DFT results

1. cadmium orthosilicate [Fddd, no. 70], T = 300 K: r²SCAN third-order force as a percentage of the second-order force for classical thermal displacements 15, percentage share of four-phonon interactions in the scattering of heat-conducting phonons 10, coherences' conductivity κC as a percentage of total lattice thermal conductivity 10
2. Sr3Al2MoO9 [P-3m1, no. 164], T = 300 K: r²SCAN third-order force as a percentage of the second-order force for classical thermal displacements 12, percentage share of four-phonon interactions in the scattering of heat-conducting phonons 7, coherences' conductivity κC as a percentage of total lattice thermal conductivity 10
3. Ga4SnSb2Te [I-42m, no. 121], T = 300 K: r2SCAN+rVV10 third-order force as a percentage of the second-order force for classical thermal displacements 18, percentage share of four-phonon interactions in the scattering of heat-conducting phonons 13, coherences' conductivity κC as a percentage of total lattice thermal conductivity 1
4. MgPTe3 [C2/m, no. 12], T = 300 K: r2SCAN+rVV10 third-order force as a percentage of the second-order force for classical thermal displacements 19, percentage share of four-phonon interactions in the scattering of heat-conducting phonons 14, coherences' conductivity κC as a percentage of total lattice thermal conductivity 4
5. InAlO3 [Pnma, no. 62], T = 300 K: r²SCAN third-order force as a percentage of the second-order force for classical thermal displacements 12, percentage share of four-phonon interactions in the scattering of heat-conducting phonons 8, coherences' conductivity κC as a percentage of total lattice thermal conductivity 8
6. Na14Mn2O9 [P-3, no. 147], T = 300 K: r2SCAN+U third-order force as a percentage of the second-order force for classical thermal displacements 22, percentage share of four-phonon interactions in the scattering of heat-conducting phonons 5, coherences' conductivity κC as a percentage of total lattice thermal conductivity 17
7. Sr2Hf7O16 [R-3, no. 148], T = 600 K: r²SCAN third-order force as a percentage of the second-order force for classical thermal displacements 19, percentage share of four-phonon interactions in the scattering of heat-conducting phonons 9, coherences' conductivity κC as a percentage of total lattice thermal conductivity 27
8. AgCrSnSe2S2 [Imm2, no. 44], T = 600 K: r²SCAN third-order force as a percentage of the second-order force for classical thermal displacements 26, percentage share of four-phonon interactions in the scattering of heat-conducting phonons 19, coherences' conductivity κC as a percentage of total lattice thermal conductivity 15